Simulation summary

At the rev-vdW-DF2 level, the reaction CH2CHC* + O* → CH2CC* + OH* on Ir(211) shows a carbon-hydrogen distance in the activated complex (bond being broken) of 1.51 angstrom, a d(H–O) at the transition state for the incipient bond of 1.25 angstrom, a transition-state imaginary-mode wavenumber with immobile slab atoms, sign dropped of 1819 cm-1, a total net Bader charge of the adsorbed species in the TS geometry of -1.04 e and a zero-point energy correction to the forward activation energy of -0.17 eV.

At the transition-state theory on rev-vdW-DF2//r²SCAN+rVV10 level, the reaction Ru(cymene)(chd) → C16H21Ru* + H* (by C-H scission; Ru(cymene)(chd) = (1,3-cyclohexadiene)(p-cymene)ruthenium) at a full inhibitor layer of aniline (bound by aniline → C6H6N* + ½ H2; 1.9 per nm²), less one molecule per cell, on pristine Ru(0001) (1.57 nm² supercell, gas pressure 10 Pa) (remark: not checked against measurements; a higher saddle may lie on the way; crowded by its periodic images; with estimated vibrations) shows an Arrhenius activation energy of the reaction from the adsorbed state at 250 °C of 0.36 eV and a decadic logarithm of the rate coefficient in s⁻¹ for reaction out of the adsorbed state at 250 °C of 9.7.

According to PBEsol ΔSCF on r²SCAN+rVV10 geometries, a Cl atom (in ClMo; bonded to Mo, and to 2 W of the surface) of the adsorbed product of the step MoCl3* → MoCl2* + Cl* (earlier: MoCl5 dissociates at its bond to Cl, then the fragment gives Cl to the face) on bare W(110) (coverage 0.88 per nm²) (remark: not checked against measurements; one Cl had left the Mo atom beforehand, which the equation doesn't show; the product may have lower forms) has a Cl 2p3/2 binding energy shift relative to Cl bonded to H in gas-phase HCl (work function of the adsorbate-free surface added) of -3.58 eV.

According to scalar-relativistic r²SCAN, an isolated pair of neutral Ti and Sn atoms (lowest electronic state found, relative to the separate atoms) (remark: not checked against measurements; r2SCAN's free Ti atom has a configuration that isn't the lowest in CCSD(T)) has an interatomic potential energy U(r) at r = 1 Å of 158.7 eV, an interatomic potential energy U(r) at r = 1.1 Å of 107.1 eV, an interatomic potential energy U(r) at r = 1.2 Å of 71.54 eV, an interatomic potential energy U(r) at r = 1.3 Å of 47.68 eV, an interatomic potential energy U(r) at r = 1.4 Å of 31.43 eV and an interatomic potential energy U(r) at r = 1.5 Å of 20.48 eV.

According to HSE06 hybrid DFT, a missing Zr atom in monoclinic zirconia (space group P2_1/c) (charge -3, spin 1/2, about C1 symmetry, nucleus: O with 2 Zr at 1.92 to 1.96 Å, 2.86 Å from the atom with the most spin) (remark: this charge is never the stable one) has a p-projected spin magnetization within the atom's PAW sphere of 0.011 electrons.

According to rev-vdW-DF2, the band of the bend of SiH bonded to three Si (the higher in wavenumber of 2 such; one mode per cell) at the reacting site before the step SiH3CH3(g) → SiH2CH3* + H* (at two bonded surface atoms (bare Si and bare Si)) on otherwise hydrogen-covered silicon (110) face (supercell cross-section 1.3 nm²) has a band position (harmonic approximation) of 626 cm-1.

According to rev-vdW-DF2//r²SCAN+rVV10, the reaction Hf* + SiF4(g) → [1 Si in Hf's place]* + HfF4(g) at a top Hf atom (originally bonded to 6 O) on bare (-111) surface of monoclinic HfO2 (1.31 nm^2 surface supercell) (remark: not checked against measurements) has a reaction energy for the conversion step of 2.17 eV.

At the r2SCAN meta-GGA level, a Si dangling bond (backed by three Si, a centre of the Pb family) near the interface of interface model 4 of SiO2 on Si(001) (1.3 Å on the silicon side of interface no. 1) (remark: one site in one model; the same calculation in HSE06 failed its lab check) shows an energy of the 0/-1 charge transition level above the valence-band maximum of silicon of 0.73 eV.

According to r²SCAN+rVV10, the reaction SiH4(g) → SiH3* + H* (dissociative adsorption; SiH3 goes to the As atom and H to the Al atom) at two bonded surface atoms (bare Al and bare As) on pristine AlAs(110) (slab area 1.36 nm² per cell) has a ZPE contribution to Ea (from the adsorbed state) of -0.02 eV, a zero-point energy correction to the transition-state energy relative to the separated reactants of 0.03 eV, a ΔZPE of adsorption prior to reaction of 0.05 eV and a zero-point correction to the reaction energy (from the separated reactants to the product) of 0.02 eV.

At the r2SCAN meta-GGA level, an O atom (bonded to 1 Ga and 2 Zn; 3.82 Å from the defect) at interstitial H (charge +1; as a hydroxyl; nearest metals Zn at 2.3 Å, Zn at 2.6 Å, Zn at 2.6 Å, Zn at 2.7 Å and Ga at 2.8 Å) in amorphous InGaZnO4 (remark: such values missed their lab check; a learned potential made the glass) shows a ¹⁷O quadrupole coupling C_Q (eQV_zz/h) of 5.16 MHz and an EFG tensor asymmetry of 0.17.

At the LAK on r²SCAN geometries level, an O atom (bonded to 1 In, 1 Ga and 2 Zn; 3.75 Å from the defect) at interstitial H (charge -1; as a hydroxyl; nearest metals Ga at 2.4 Å, Ga at 2.6 Å, Zn at 2.6 Å, In at 2.7 Å and In at 2.8 Å) in amorphous In-Ga-Zn oxide (In:Ga:Zn = 5:1:3) (remark: such values missed their lab check; a learned potential made the glass; it may ionize in a larger cell; metals trap two of the electrons, and in HSE06 such forms are almost never as stable as charge +1; includes a lasting rearrangement of the glass) shows a ¹⁷O quadrupole coupling C_Q (eQV_zz/h) of -2.37 MHz.

According to a collision-limit estimate on ωB97M-V//PBE0-D3(BJ), the gas-phase reaction AgCl(SMe2) → AgCl + Me2S (remark: not checked against measurements) has a maximum possible log10 k∞ at 200 °C, k∞ in s⁻¹ of 4.0, a maximum possible log10 k∞ at 300 °C, k∞ in s⁻¹ of 6.3 and a maximum possible log10 k∞ at 400 °C, k∞ in s⁻¹ of 7.9.